amorphous ternary oxide containing gallium and zinc in a mole ratio of 2 to 1, Ga atom (bonded to 4 O; 3.68 Å from the defect) at an O vacancy (charge +2; the missing O was bonded to 3 Ga; nearest metals Ga at 2.5 Å, Ga at 3.3 Å, Zn at 3.3 Å, Zn at 3.4 Å and Ga at 3.5 Å)
functional: r²SCAN
remark: such values missed their lab check; a learned potential made the glass; includes a lasting rearrangement of the glass; the sign means little, as η is near 1
⁷¹Ga quadrupolar coupling constant C_Q: 19.7 MHz
quadrupole asymmetry parameter η: 0.90

amorphous ternary oxide containing indium and gallium in a mole ratio of 1 to 2, Ga atom (bonded to 5 O; 3.30 Å from the defect) at an O vacancy (charge +2; the missing O was bonded to 2 In and 1 Ga; nearest metals In at 2.1 Å, Ga at 2.2 Å, In at 2.5 Å, In at 2.9 Å and In at 3.1 Å)
functional: HSE06 on r2SCAN geometries
remark: such values missed their lab check; a learned potential made the glass; includes a lasting rearrangement of the glass
⁷¹Ga quadrupolar coupling constant C_Q: 20.8 MHz

amorphous In-Ga-Zn oxide (In:Ga:Zn = 1:4:1), Ga atom (bonded to 4 O; 3.02 Å from the defect) at an O vacancy holding two H (charge +2; as one H on metal and a hydroxyl; the missing O was bonded to 2 Ga and 1 Zn; nearest metals Ga at 1.9 Å, Ga at 2.2 Å, Zn at 2.6 Å, Ga at 3.0 Å and Ga at 3.6 Å)
functional: LAK on r2SCAN geometries
remark: such values missed their lab check; a learned potential made the glass
⁷¹Ga quadrupolar coupling constant C_Q: -10.9 MHz

amorphous In-Ga-Zn-O (In:Ga:Zn = 1:3:2), Ga atom (bonded to 4 O; 2.64 Å from the defect) at interstitial H (charge -1; as a hydroxyl; nearest metals Zn at 2.4 Å, Zn at 2.4 Å, Zn at 2.4 Å, Ga at 2.6 Å and In at 2.7 Å)
functional: LAK on r2SCAN geometries
remark: such values missed their lab check; a learned potential made the glass; metals trap two of the electrons, and in HSE06 such forms are almost never as stable as charge +1; includes a lasting rearrangement of the glass
⁷¹Ga quadrupolar coupling constant C_Q: 12.0 MHz

amorphous In-Ga oxide (In:Ga = 1:1), Ga atom (bonded to 4 O; 2.99 Å from the defect) at interstitial H (charge -1; as H on metal; nearest metals In at 1.8 Å, In at 2.2 Å, In at 2.5 Å, Ga at 3.0 Å and Ga at 3.2 Å)
functional: r²SCAN
remark: such values missed their lab check; a learned potential made the glass; usually not the lowest form at this charge
⁷¹Ga quadrupolar coupling constant C_Q: -10.6 MHz
quadrupole asymmetry parameter η: 0.76

low-density amorphous InGaZnO$_4$ (5.24 g/cm³), Ga atom (bonded to 4 O; 2.84 Å from the defect) at an O vacancy holding one H (charge -1; as H on metal; the missing O was bonded to 1 In, 1 Ga and 1 Zn; nearest metals Ga at 1.5 Å, Zn at 1.7 Å, In at 2.3 Å, Zn at 3.0 Å and Zn at 3.3 Å)
functional: r²SCAN
remark: such values missed their lab check; a learned potential made the glass; it may ionize in a larger cell; metals trap two of the electrons, and in HSE06 such forms are almost never as stable as charge +1; the sign means little, as η is near 1
⁷¹Ga quadrupolar coupling constant C_Q: 18.7 MHz
quadrupole asymmetry parameter η: 0.92

amorphous In-Ga-Zn-O (In:Ga:Zn = 2:3:1), Ga atom (bonded to 5 O; 3.93 Å from the defect) (the higher in coupling of 2 such) at an O vacancy holding one H (charge +1; as H on metal; the missing O was bonded to 2 Ga and 1 Zn; nearest metals Ga at 1.7 Å, Ga at 1.7 Å, Zn at 2.6 Å, Ga at 3.5 Å and Zn at 3.5 Å)
functional: HSE06 on r2SCAN geometries
remark: such values missed their lab check; a learned potential made the glass; includes a lasting rearrangement of the glass
⁷¹Ga quadrupolar coupling constant C_Q: -7.8 MHz

amorphous In-Ga-Zn oxide (In:Ga:Zn = 10:1:1), Ga atom (bonded to 4 O; 3.82 Å from the defect) at an O vacancy holding one H (charge +1; as H on metal; the missing O was bonded to 2 In and 1 Ga; nearest metals Ga at 2.0 Å, In at 2.3 Å, In at 2.7 Å, Zn at 3.7 Å and Ga at 3.8 Å)
functional: HSE06 on r2SCAN geometries
remark: such values missed their lab check; a learned potential made the glass
⁷¹Ga quadrupolar coupling constant C_Q: 16.0 MHz

amorphous ternary oxide containing gallium and zinc in a mole ratio of 5 to 1, Ga atom (with a share of the trapped electrons; neighbours O at 1.90, 1.96 and 1.99 Å; nearest metal Zn at 2.60 Å; 1.54 Å from the defect) at an O vacancy (charge 0; the missing O was bonded to 1 Ga and 2 Zn; nearest metals Ga at 1.5 Å, Zn at 1.6 Å, Zn at 2.5 Å, Ga at 3.2 Å and Ga at 3.5 Å)
functional: LAK on r2SCAN geometries
remark: such values missed their lab check; a learned potential made the glass
⁷¹Ga quadrupolar coupling constant C_Q: -27.8 MHz
quadrupole asymmetry parameter η: 0.05

amorphous In-Ga-Zn-O (In:Ga:Zn = 2:1:3), Ga atom (bonded to 4 O; 3.29 Å from the defect) at interstitial H (charge -1; as a hydroxyl; nearest metals Zn at 2.4 Å, Ga at 2.4 Å, Zn at 2.4 Å, Zn at 2.7 Å and Ga at 3.1 Å)
functional: LAK on r2SCAN geometries
remark: such values missed their lab check; a learned potential made the glass; it may ionize in a larger cell; metals trap two of the electrons, and in HSE06 such forms are almost never as stable as charge +1; the sign means little, as η is near 1
⁷¹Ga quadrupolar coupling constant C_Q: 7.5 MHz

amorphous ternary oxide containing indium and gallium in a mole ratio of 2 to 1, Ga atom (neighbours O at 1.89, 1.89, 1.94, 2.04 and 2.04 Å; nearest metal Ga at 3.08 Å; 3.77 Å from the defect) at interstitial H (charge +1; as a hydroxyl; nearest metals In at 2.6 Å, In at 2.8 Å, In at 2.8 Å, Ga at 3.3 Å and In at 3.6 Å)
functional: LAK on r2SCAN geometries
remark: such values missed their lab check; a learned potential made the glass
⁷¹Ga quadrupolar coupling constant C_Q: 20.3 MHz
quadrupole asymmetry parameter η: 0.66

amorphous In-Ga-Zn-O (In:Ga:Zn = 1:2:1), Ga atom (bonded to 5 O; 3.97 Å from the defect) at an O vacancy holding two H (charge 0; as two H on metals; the missing O was bonded to 2 Ga and 1 Zn; nearest metals Zn at 1.7 Å, Ga at 1.9 Å, Ga at 2.1 Å, Ga at 3.1 Å and Zn at 3.3 Å)
functional: LAK on r2SCAN geometries
remark: such values missed their lab check; a learned potential made the glass; the sign means little, as η is near 1
⁷¹Ga quadrupolar coupling constant C_Q: -15.7 MHz

amorphous Ga2O3, Ga atom (bonded to 4 O at 1.79 to 1.88 Å), defect-free, quenched sample 5
functional: LAK on r2SCAN geometries
remark: such values missed their lab check; a learned potential made the glass; the sign means little, as η is near 1
⁷¹Ga quadrupolar coupling constant C_Q: -21.1 MHz

amorphous In-Ga oxide (In:Ga = 1:5), Ga atom (bonded to 4 O at 1.80 to 1.88 Å) (the lower in coupling of 2 such), defect-free, quenched sample 4
functional: LAK on r2SCAN geometries
remark: such values missed their lab check; a learned potential made the glass
⁷¹Ga quadrupolar coupling constant C_Q: 14.2 MHz

amorphous In-Ga-Zn oxide (In:Ga:Zn = 3:2:1), Ga atom (bonded to 5 O; 3.67 Å from the defect) at an O vacancy (charge 0; the missing O was bonded to 2 In, 1 Ga and 1 Zn; nearest metals Zn at 1.5 Å, Ga at 1.7 Å, In at 2.2 Å, In at 2.7 Å and In at 3.2 Å)
functional: HSE06 on r2SCAN geometries
remark: such values missed their lab check; a learned potential made the glass
⁷¹Ga quadrupolar coupling constant C_Q: 25.4 MHz

amorphous ternary oxide containing indium and gallium in a mole ratio of 3 to 1, Ga atom (bonded to 4 O; 3.56 Å from the defect) at interstitial H (charge -1; as a hydroxyl; nearest metals In at 2.6 Å, In at 2.6 Å, In at 2.7 Å, In at 2.7 Å and In at 3.1 Å)
functional: HSE06 on r2SCAN geometries
remark: such values missed their lab check; a learned potential made the glass; metals trap two of the electrons, and in HSE06 such forms are almost never as stable as charge +1; includes a lasting rearrangement of the glass
⁷¹Ga quadrupolar coupling constant C_Q: 22.8 MHz

amorphous ternary oxide containing gallium and zinc in a mole ratio of 1 to 1, Ga atom (neighbours O at 1.78, 1.82 and 1.85 Å; H at 1.66 Å; nearest metal Zn at 2.75 Å; 1.66 Å from the defect) at an O vacancy holding one H (charge +1; as H on metal; the missing O was bonded to 2 Ga and 1 Zn; nearest metals Ga at 1.8 Å, Ga at 1.9 Å, Zn at 2.6 Å, Zn at 2.9 Å and Ga at 3.3 Å)
functional: HSE06 on r2SCAN geometries
remark: such values missed their lab check; a learned potential made the glass; the sign means little, as η is near 1
⁷¹Ga quadrupolar coupling constant C_Q: 16.6 MHz
quadrupole asymmetry parameter η: 0.92

amorphous In-Ga-Zn-O (In:Ga:Zn = 5:1:6), Ga atom (bonded to 4 O; 2.94 Å from the defect) at interstitial H (charge +1; as a hydroxyl; nearest metals In at 2.6 Å, In at 2.7 Å, In at 2.7 Å, Zn at 2.9 Å and Ga at 2.9 Å)
functional: LAK on r2SCAN geometries
remark: such values missed their lab check; a learned potential made the glass; includes a lasting rearrangement of the glass
⁷¹Ga quadrupolar coupling constant C_Q: 25.5 MHz

amorphous In-Ga-Zn-O (In:Ga:Zn = 3:1:1), Ga atom (bonded to 4 O; 3.63 Å from the defect) at an O vacancy (charge +2; the missing O was bonded to 1 In, 1 Ga and 1 Zn; nearest metals In at 2.1 Å, Ga at 2.1 Å, Zn at 2.4 Å, In at 3.2 Å and Ga at 3.3 Å)
functional: HSE06 on r2SCAN geometries
remark: such values missed their lab check; a learned potential made the glass
⁷¹Ga quadrupolar coupling constant C_Q: 17.4 MHz

amorphous In-Ga-Zn-O (In:Ga:Zn = 1:1:4), Ga atom (bonded to 5 O at 1.82 to 2.10 Å), pristine structure from quench run 6
functional: r2SCAN with semicore states
remark: such values missed their lab check; a learned potential made the glass
⁷¹Ga quadrupolar coupling constant C_Q: -24.7 MHz